Calculated properties

Formula & Case & Theory & Remark & E(q) − [E(q+1) + E(q−1)]/2 (positive means charge state q is never stable) [eV] \\
\hline
a-InGaZnO$_{4}$ model prepared by cooling at 270 K/ps & O vacancy holding one H (charge 0; as H on metal; the missing O was bonded to 1 In, 1 Ga and 2 Zn; nearest metals Zn at 1.7 Å, In at 2.1 Å, Ga at 2.3 Å, Zn at 2.4 Å and In at 3.4 Å) & DFT-HSE06 & not checked against measurements; a learned potential made the glass; it may ionize in a larger cell & 0.76 \\